DFT results

amorphous Si3N4 film surface with NH2 and NH site densities of 4.3 and 4.3 nm⁻², respectively, reaction NH2* + Hthd → thd* + NH3 (Hthd = 2,2,6,6-tetramethyl-3,5-heptanedione (enol)), lateral cell area 2.33 nm², under 10 Pa of gas by transition-state theory on optB88-vdW//r2SCAN+rVV10 (remark: r2SCAN+rVV10 missed its lab check on sticking probabilities; a higher saddle may lie on the way; an upper limit; its edge-sharing tetrahedra may be unusually reactive; one patch of a glass that a learned potential made; the slab has a lower form) → Arrhenius activation energy of the reaction from the adsorbed state at 250 °C 0.98 eV, log10 k_fwd (k_fwd in s⁻¹, adsorbed reactant) at 250 °C 2.2, lg of the reactive collision probability at the surface at 250 °C -7.1
a-SiO2 (4.1 OH/nm²), reaction O-H* + Ru(cymene)(chd) → O-Ru(cymene)(chd·H)* (Ru(cymene)(chd) = (1,3-cyclohexadiene)(p-cymene)ruthenium), lateral cell area 1.45 nm², under 10 Pa of gas by transition-state theory on r2SCAN+rVV10 (remark: this method missed its lab check on sticking probabilities; a lower path may exist; one patch of a glass that a learned potential made; the saddle may be that of another motion; the slab has a lower form) → Arrhenius activation energy of the reaction from the adsorbed state at 250 °C 0.66 eV, log₁₀ of the Arrhenius prefactor for the surface reaction starting from the adsorbed state, in s⁻¹, at 250 °C 12.0, log10 k_fwd (k_fwd in s⁻¹, adsorbed reactant) at 250 °C 5.7, base-10 logarithm of the reverse rate coefficient in s⁻¹ at 250 °C 7.3, log10 of the forward turnover frequency in s⁻¹ at 250 °C, neglecting the reverse reaction 1.8
a-Al2O3 (7.2 OH/nm²), reaction O-H* + WF6 → O-WF5* + HF at a full inhibitor layer of acetic acid (bound by AcOH + OH* → C2H3O2* + H2O; 5.4 per nm²), lateral cell area 1.11 nm², under 10 Pa of gas by transition-state theory on HSE06-D3(BJ)//r2SCAN+rVV10 (remark: not checked against measurements; an unconfirmed saddle; one patch of a glass that a learned potential made; the reference layer relaxed to a lower form; the slab has a lower form; with estimated vibrations) → Arrhenius activation energy of the reaction from the adsorbed state at 400 °C 2.76 eV, log10 k_fwd (k_fwd in s⁻¹, adsorbed reactant) at 400 °C -7.4, lg of the reactive collision probability at the surface at 400 °C -22.5
clean W(110), reaction [C4H3N]H* + HfCp(NMe2)3 → [C4H3N]Hf(C5H5)(NMe2)2* + HNMe2 (HfCp(NMe2)3 = (cyclopentadienyl)tris(dimethylamido)hafnium) at a full inhibitor layer of pyrrole (bound by pyrrole → C4H4N* + ½ H2; 4.7 per nm²), lateral cell area 1.48 nm², under 10 Pa of gas by transition-state theory on optB88-vdW//r2SCAN+rVV10 (remark: not checked against measurements; an unconfirmed saddle; with estimated vibrations) → Arrhenius activation energy of the reaction from the adsorbed state at 250 °C 1.29 eV, log10 k_fwd (k_fwd in s⁻¹, adsorbed reactant) at 250 °C -4.2, base-10 logarithm of the reverse rate coefficient in s⁻¹ at 250 °C 10.5, lg of the reactive collision probability at the surface at 250 °C -12.2
clean Ru(0001), reaction Hf(MeCp)2Me(OMe) → C14H19HfO* + H* (by C-H scission; Hf(MeCp)2Me(OMe) = methoxo(methyl)bis(methylcyclopentadienyl)hafnium) at a full inhibitor layer of butanal (bound by butanal → C4H7O* + ½ H2; 3.8 per nm²), less one molecule per cell,, lateral cell area 1.57 nm², under 10 Pa of gas by transition-state theory on rev-vdW-DF2//r2SCAN+rVV10 (remark: not checked against measurements; with estimated vibrations) → Arrhenius activation energy of the reaction from the adsorbed state at 250 °C 0.84 eV, log10 k_fwd (k_fwd in s⁻¹, adsorbed reactant) at 250 °C 2.4, base-10 logarithm of the reverse rate coefficient in s⁻¹ at 250 °C 7.9, lg of the reactive collision probability at the surface at 250 °C -8.6
clean Cu(111), reaction C5H7O2* + H2O → Hacac + OH* at a full inhibitor layer of acetylacetone (enol) (bound by Hacac → C5H7O2* + ½ H2; 2.7 per nm²), lateral cell area 1.48 nm², under 10 Pa of gas by transition-state theory on rev-vdW-DF2//r2SCAN+rVV10 (remark: r2SCAN+rVV10 missed its lab check on layers' densities and losses; an upper limit; from a constrained structure, not a true saddle; includes a rearrangement of the surface; with estimated vibrations) → Arrhenius activation energy of the reaction from the adsorbed state at 250 °C 0.65 eV, log10 k_fwd (k_fwd in s⁻¹, adsorbed reactant) at 250 °C 9.4
a-HfO2 (6.7 OH/nm²), reaction O-H* + Ru(tmm)(CO)3 → O-Ru(CO)3(tmm·H)* (Ru(tmm)(CO)3 = tricarbonyl(trimethylenemethane)ruthenium) at a full inhibitor layer of (dimethylamino)trimethylsilane (bound by SiMe3(NMe2) + H* → SiC3H9* + C2H7N; 2.5 per nm²), lateral cell area 1.19 nm², under 10 Pa of gas by transition-state theory on ωB97M-V//r2SCAN+rVV10 (remark: not checked against measurements; from a constrained structure, not a true saddle; one patch of a glass that a learned potential made; with estimated vibrations) → Arrhenius activation energy of the reaction from the adsorbed state at 250 °C 2.29 eV, log10 k_fwd (k_fwd in s⁻¹, adsorbed reactant) at 250 °C -10.2, base-10 logarithm of the reverse rate coefficient in s⁻¹ at 250 °C 1.0, log10 of the forward turnover frequency in s⁻¹ at 250 °C, neglecting the reverse reaction -16.8
TiN(100) (clean surface), reaction MoOCl4 → MoOCl3* + Cl* at a full inhibitor layer of butanethiol (bound by BuSH → C4H9S* + ½ H2; 5.6 per nm²), less one molecule per cell,, lateral cell area 1.78 nm², under 10 Pa of gas by transition-state theory on optB88-vdW//r2SCAN+rVV10 (remark: not checked against measurements; from a constrained structure, not a true saddle; the adsorbed precursor is ionized, so this holds only at about one per cell; the inhibitors move aside, over an unknown barrier; the reference layer relaxed to a lower form; the top may be a constrained point on the way into the layer; with estimated vibrations) → Arrhenius activation energy of the reaction from the adsorbed state at 400 °C 0.31 eV, log10 k_fwd (k_fwd in s⁻¹, adsorbed reactant) at 400 °C 9.9, log10 of the forward turnover frequency in s⁻¹ at 400 °C, neglecting the reverse reaction 4.1